In2Ga2AlAs5 (space group Imm2) by r²SCAN → volume 24.9 Å³ per atom
ordered BaSi0.5Ge0.5O3 (space group P2_1) by HSE → volume 16.7 Å³ per atom